| Compound | Space group | Theory | Result |
|---|---|---|---|
| hexagonal zirconium nickel phosphide ZrNiP | No. 187 | HSE06 | calculated E_g 0.00 eV |
| BaCaPdCd | R3m | r²SCAN | formation energy per atom -0.42 eV/atom |